DFT results

Formula  Method  Calculated G₀W₀+SOC gap difference E_g(direct) − E_g(fundamental) [eV]
chalcopyrite As2BeGe  G₀W₀@r2SCAN (with r2SCAN's spin-orbit coupling added)  0.37